Computed values

TiAl2 (I41/amd), (001) surface, 18.1 Å film by PET-OMat-S (machine-learned potential) → specific surface energy 1.54 J m-2
theta-Al2O3 (C2/m), (001) surface, 5.5 Å film by DFT (PBEsol) → average nearest-neighbour interatomic distance 1.753 Å, extent of the slab's atomic coordinates along the surface normal 4.281 Å, minimum interatomic distance 1.718 Å
Re2C (P63/mmc), (10-10) surface, 7.4 Å film by DFT (r2SCAN) → electronic DOS in a window of about ±0.2 eV centered on the Fermi energy 0.542 states/eV per atom
AgCuAs2S2 (Pmn21), (100) surface, 7.6 Å film by DFT (PBEsol) → average nearest-neighbour interatomic distance 2.279 Å, extent of the slab's atomic coordinates along the surface normal 5.952 Å, minimum interatomic distance 2.196 Å